With GFN1-xTB (tight binding), we obtain for Al2GaAs3 (space group #156) ((0001) plane strained biaxially by +1.2%) a strain-induced change in total energy of 2.454 meV atom⁻¹ and a mean biaxial stress (tension positive) of 1.428 GPa. With DFT-PBEsol, we obtain for Mn3TaHf2 (space group #166) a net magnetization of 0.30 Bohr magnetons per atom. Calculations on SnGe4Se4Te (space group R3m) with DFT-HSE06 yield a calculated minimum direct band gap of 0.635 eV. With DFT-HSE06, we obtain for Ta3ZrMg5 (space group #12) (C2/m-ordered, unlike-pair fraction 50%) a density of states within about 0.4 eV of the Fermi energy of 0.424 states/eV per atom. With PET-OMAD-S (machine-learned potential), we obtain for Al4Ga2AsSb5 (space group #156) a c44 of 25.55 GPa, a ν (Hill average) of 0.268, a H_V (empirical estimate) of 4.325 GPa, a polycrystalline longitudinal sound velocity of 4.421 km/s, a transverse elastic wave velocity in the polycrystal of 2.488 km/s and a Θ_D (elastic) of 271.9 K. Calculations on GaAuY (space group #12) with AM05 yield a density of states within about 0.2 eV of the Fermi energy of 0.399 states/eV per atom. Calculations on SnSr2H8 (space group #12) ((001) plane strained biaxially by -1%) with DFT-PBEsol yield a strain-induced change in total energy of 0.838 meV atom⁻¹ and a mean biaxial stress (tension positive) of -0.640 GPa. With DFT (LDA), we obtain for CdPbSeTe (space group #115) an orientationally averaged effective hole mass (harmonic average) of 0.541 m₀. Calculations on AlHf2N (space group #160) (at the lattice parameters of Hf2InN) with vdW-DF2 yield a calculated electronic band gap of 0.00 eV. With DFT-r2SCAN, we obtain for Ba2GaSn2 (space group Cmc21) an atomic volume of 37.2 Å3/atom. With DFT-PBEsol, we obtain for AlPt2Mn (space group #65) ((010) plane strained biaxially by +3%) (remark: not the ground state; doubtful) a MCA energy (positive for easy-axis anisotropy) of -0.275 meV atom⁻¹ and a MAE per unit volume (positive for easy-axis anisotropy) of -3.040 MJ/m³. With DFT-r2SCAN, we obtain for MnAg2GeO5 (space group #129) a net magnetization of 0.33 Bohr magnetons per atom. With MACE-MPA-0 (machine-learned potential), we obtain for SrSO (space group #44) (remark: doubtful: it relaxed to a cell whose proportions differ from the given one's by over 8%) a ΔH_f of -1.83 eV atom⁻¹. With DFT-HSE06, we obtain for BaAgLiSe2 (space group Cmme) (remark: doubtful) an orientationally averaged effective hole mass (harmonic average) of 0.699 m₀. With r2SCAN+D4, we obtain for C10H9IN2O (space group #2) a calculated minimum direct band gap of 3.223 eV. With DFT-PBEsol, we obtain for Al3In4Sb7 (space group #160) a calculated electronic band gap of 0.15 eV. With SevenNet-0 (machine-learned potential), we obtain for GaFe2C (space group #194) (remark: not the ground state) a bulk modulus B of 137 GPa. With rev-vdW-DF2, we obtain for B19 PdTi (+1% [001] uniaxial strain, lateral dimensions fixed) a density of states within about 0.2 eV of the Fermi energy of 1.138 states/eV per atom and an average band velocity magnitude at E_F of 3.007 10⁵ m/s. With DFT (LDA), we obtain for C4H5N3Se5 (space group #2) a calculated minimum direct band gap of 0.987 eV. Calculations on MoSn3S4Se4 (space group Pm) with r2SCAN+rVV10 yield a lattice constant a of 6.565 angstrom, a lattice parameter b of 3.652 angstrom, a c of 12.10 angstrom, a D_calc of 5.130 g/cm3, an average nearest-neighbor distance of 2.544 angstrom and an angle between the a and c axes of the conventional cell of 90.72 degrees. With DFT-PBEsol, we obtain for BiIn2LaSe4 (space group #10) ((010) plane strained biaxially by +1.2%) an atomic volume of 29.6 Å3/atom. With revTPSS, we obtain for YLuAl2O6 (space group P-3m1) (+1% uniaxial strain along [1-100]) an electron effective mass of 0.37 m₀. With PET-OMat-S (machine-learned potential), we obtain for ReZr2Te6 (space group #12) (remark: doubtful: it includes the strain energy of another functional's geometry) a ΔH_f of -0.49 eV atom⁻¹. With DFT (LDA), we obtain for PbH3BCl5NSi (space group #11) an atomic volume of 19.3 Å3/atom. With DFT-HSE06, we obtain for PtIrSr2Si2 (space group #115) (+3.6% shear deformation between [100] and [001]) a density of states within about 0.2 eV of the Fermi energy of 0.254 states/eV per atom. Calculations on CuTa2Sb3 (space group P-4m2) with SCAN+rVV10 yield a density of states within about 0.2 eV of the Fermi energy of 0.507 states/eV per atom. With HSEsol, we obtain for Ta4Os2NiPdSn4 (space group I-4) a calculated minimum direct band gap of 1.248 eV. Calculations on PuNaCO5 (space group #194) ((11-20) plane strained biaxially by +1.2%) with PBE0 yield a calculated electronic band gap of 5.21 eV. With DFT-r2SCAN, we obtain for Cd3SbBr3 (space group #221) a ν (Hill average) of 0.310, a polycrystalline longitudinal sound velocity of 3.547 km/s, a transverse elastic wave velocity in the polycrystal of 1.862 km/s and a Θ_D (elastic) of 202.9 K. With PET-MAD-S 1.6 (machine-learned potential), we obtain for Sr4N2FI (space group #166) (remark: without LO-TO splitting) a highest Γ-point phonon frequency of 445 1/cm. Calculations on ZrTa2TiO8 (space group P2/m) (at 7.5 GPa) with DFT-r2SCAN yield a calculated electronic band gap of 0.00 eV. Calculations on SnCo2Ni5 (space group #139) with DFT-PBEsol yield a D_calc of 9.616 g/cm3, an average nearest-neighbor distance of 2.450 angstrom, a lattice constant a of 3.579 angstrom, a c of 14.29 angstrom and an average Co-site bond length (12 nearest neighbors) of 2.466 angstrom.